When HfF4 adsorbed on Si(100)-(2×1), with one Cl on each dimer atom (coverage 0.85 per nm², reacted: HfF4Cl (with Cl from the surface, on Si)) is calculated with RPBE-D3//r²SCAN+rVV10 (remark: not checked against measurements; other products may be lower), the reactive adsorption energy from the gas (negative if exothermic) is -0.16 eV. We ran r²SCAN+rVV10 on SiMe3(OMe) adsorbed on bare α-Al2O3(0001) (coverage 0.73 per nm², reacted: split into SiC3H9O (on Al and O) and CH3 (on Al), 1 Si-C bond opened) (remark: not checked against measurements; other products may be lower) and found that its reactive adsorption energy from the gas (negative if exothermic) is -2.09 eV. When EtCOOH adsorbed on Si0.5Ge0.5(100)-(2×1), with one H on each dimer atom (coverage 0.82 per nm², reacted: C3H7O2 (with H from the surface, on Si)) is calculated with RPBE-D3//r²SCAN+rVV10 (remark: not checked against measurements; one random arrangement of the alloy; other products may be lower), the reactive adsorption energy from the gas (negative if exothermic) is -0.85 eV. We ran rev-vdW-DF2 on WCl5 on clean Ru(0001) (coverage 0.99 per nm², reacted: split into WCl3 (on Ru) and 2 × Cl (on Ru), 2 W-Cl bonds opened) (remark: the same calculation in r2SCAN+rVV10 missed its lab check; other products may be lower) and found that its reactive adsorption energy from the gas (negative if exothermic) is -5.53 eV.